With LC-ωPBE-D3(BJ)/SMD//B3LYP-D4 with no outer waters, we obtain for the aqueous half-reaction [MoO(OH)(H2O)4]²⁺ + H⁺ + e⁻ ⇌ [MoO(H2O)5]²⁺ (remark: the same calculation in ωB97M-V/SMD missed its lab check; the method's mean absolute error on like measurements is 0.44 V) a standard electrode potential relative to the standard hydrogen electrode (SHE) of 0.32 V.
Calculations on the aqueous half-reaction [Mn(H2O)6]³⁺ + e⁻ ⇌ [Mn(H2O)6]²⁺ with ωB97M-V/SMD//B3LYP-D4 with 12 explicit outer waters (remark: the method's mean absolute error on like measurements is 0.19 V) yield a standard electrode potential relative to the standard hydrogen electrode (SHE) of 1.62 V.
Calculations on the aqueous half-reaction [MoO2Cl(OH)2]²⁻ + H2O + H⁺ + e⁻ ⇌ [MoCl(OH)5]²⁻ with ωB97M-V/SMD//B3LYP-D4 with no outer waters (remark: this method missed its lab check; the method's mean absolute error on like measurements is 0.49 V) yield a standard electrode potential relative to the standard hydrogen electrode (SHE) of -0.20 V.
With ωB97M-V/SMD//B3LYP-D4 with 12 explicit outer waters, we obtain for the aqueous half-reaction [Cu(C6H4O2)(H2O)2] + e⁻ ⇌ [Cu(C6H5O2)(OH)]⁻ + H2O (ligand, in any protonation state: catecholate) (remark: the method's mean absolute error on like measurements is 0.19 V; a ligand is largely a radical, so the oxidation state is only formal) a standard electrode potential relative to the standard hydrogen electrode (SHE) of -0.16 V.